* ordered Zr0.5Ti0.5Ni (Pm): PET-OMat-S (machine-learned potential) (remark: doubtful) Voigt–Reuss–Hill shear modulus 32.67 GPa, modulus of elasticity (Hill average) 90.85 GPa, Poisson's ratio (Hill) 0.391, v_L (polycrystal) 5.115 km/s, shear sound speed (polycrystalline) 2.168 km/s, Debye temperature (elastic) 293.8 K
* TiW3CN3 (P3m1): PET-OMat-S (machine-learned potential) Voigt–Reuss–Hill shear modulus 169.4 GPa, modulus of elasticity (Hill average) 432.4 GPa, elastic tensor component C11 585.1 GPa, elastic tensor component C12 182.6 GPa, elastic tensor component C13 181.3 GPa, elastic tensor component C33 640.0 GPa
* Sc2Ga2AlN5 (R3m): PET-OMAD-S+D3(BJ) (machine-learned potential) Voigt–Reuss–Hill shear modulus 156.1 GPa, modulus of elasticity (Hill average) 381.6 GPa, elastic tensor component C11 456.7 GPa, elastic tensor component C12 126.3 GPa, elastic tensor component C13 101.0 GPa, elastic tensor component C33 492.5 GPa
* HgZnSeTe (R3m): Stillinger-Weber (force field) Voigt–Reuss–Hill shear modulus 19.12 GPa, modulus of elasticity (Hill average) 51.44 GPa, elastic tensor component C11 77.14 GPa, elastic tensor component C12 41.48 GPa, elastic tensor component C13 42.45 GPa, elastic tensor component C33 94.35 GPa
* Ca2Mg4SbBi3 (P3m1): PET-OMAD-S (machine-learned potential) Voigt–Reuss–Hill shear modulus 24.55 GPa, modulus of elasticity (Hill average) 60.42 GPa, elastic tensor component C11 73.02 GPa, elastic tensor component C12 25.57 GPa, elastic tensor component C13 19.90 GPa, elastic tensor component C33 61.33 GPa
* IrNiSi4 (R-3m): MACE-MPA-0 (machine-learned potential) Voigt–Reuss–Hill shear modulus 35.45 GPa, modulus of elasticity (Hill average) 99.42 GPa, elastic tensor component C11 202.9 GPa, elastic tensor component C12 143.2 GPa, elastic tensor component C13 147.8 GPa, elastic tensor component C33 252.7 GPa
* Cu3Au-type TaIr3: PET-OMat-S (machine-learned potential) Voigt–Reuss–Hill shear modulus 200.2 GPa, modulus of elasticity (Hill average) 493.6 GPa, elastic tensor component C11 501.9 GPa, elastic tensor component C12 210.6 GPa, elastic tensor component C44 247.8 GPa, Poisson's ratio (Hill) 0.233
* cubic CaZrO3: PBEsol Voigt–Reuss–Hill shear modulus 87.42 GPa, modulus of elasticity (Hill average) 223.2 GPa, elastic tensor component C11 353.9 GPa, elastic tensor component C12 72.88 GPa, elastic tensor component C44 63.01 GPa; vs measured: CaZrO3 (Pnma): Young's modulus = 180 GPa (ceramic)